AM05 gives Sr4Pb4S4Te3Se (R3m) (remark: doubtful: it includes the strain energy of another functional's geometry) a formation energy of -1.15 eV per atom.

revTPSS predicts that Pb4Sn4S2Te5Se (P2/m) (remark: doubtful: it includes the strain energy of another functional's geometry) has a formation energy of -0.40 eV per atom.

HSE06 predicts that Pb3Cd2S5 (C2/m) has a formation energy of -0.55 eV per atom.

rev-vdW-DF2 gives V2Mo2S4TeSe3 (Pm) a formation energy of -0.80 eV per atom.

PET-OMAD-S (machine-learned potential) gives ZnTe (Pmmn) a formation energy of -0.31 eV per atom. When ZnTe (F-43m) is measured, the formation enthalpy is -30 kcal/mol (298 K).

r2SCAN-L gives Y5PtS4 (I4/mmm) (remark: doubtful: it includes the strain energy of another functional's geometry) a formation energy of -1.98 eV per atom.

MACE-MPA-0 (machine-learned potential) predicts that Ta2V3Sn (P6_3/mmc) has a formation energy of -0.09 eV per atom.

r2SCAN gives HfPdGa2 (Pnma) a formation energy of -0.65 eV per atom.

HSE06 predicts that Ti2Rh (I4/mmm) (remark: doubtful: it includes the strain energy of another functional's geometry) has a formation energy of -0.77 eV per atom.

r2SCAN+D3(BJ) predicts that BaSn3O4 (P-62c) has a formation energy of -1.90 eV per atom.

HSE06 predicts that Ta3Ti2V2C7 (R-3m) has a formation energy of -0.77 eV per atom.

r2SCAN predicts that Ba2ZnNAs (P2_1/m) has a formation energy of -0.94 eV per atom.

PET-OMat-S (machine-learned potential) gives CoNi2Zn (P4/mmm) a formation energy of -0.09 eV per atom.

PBEsol gives Sn4SO7 (R3) a formation energy of -1.39 eV per atom.

LDA gives SrYAgSSe2 (Cmcm) (remark: doubtful: it includes the strain energy of another functional's geometry) a formation energy of -1.62 eV per atom.

PET-OMAD-S+D3(BJ) (machine-learned potential) predicts that AlIn2GaTeSeS2 (Pm) has a formation energy of -0.49 eV per atom.

PBEsol gives ZrTaPtGe2 (Cm) a formation energy of -0.62 eV per atom.

r2SCAN-L predicts that zeta-Cu10Sn3 (P6_3/m) (remark: doubtful: it includes the strain energy of another functional's geometry) has a formation energy of 0.04 eV per atom.

r2SCAN predicts that an ultrathin sheet of V2MoSe6 (C2/m) (1 layer) (remark: doubtful: it includes the strain energy of another functional's geometry) has a formation energy of -0.71 eV per atom.

PBEsol gives Y3PtGa3Sn2 (P-62m) a formation energy of -0.79 eV per atom.

HSE06 gives Pd2Cu7Sn3 (Imm2) (remark: doubtful: it includes the strain energy of another functional's geometry) a formation energy of -0.21 eV per atom.

PBEsol predicts that VFe2Sn3 (Cmmm) has a formation energy of -0.03 eV per atom.

r2SCAN predicts that MnAg7AuCu2 (Cm) has a formation energy of 0.03 eV per atom.

WC gives gurimite (Ba3V2O8) (remark: doubtful: it includes the strain energy of another functional's geometry) a formation energy of -3.15 eV per atom.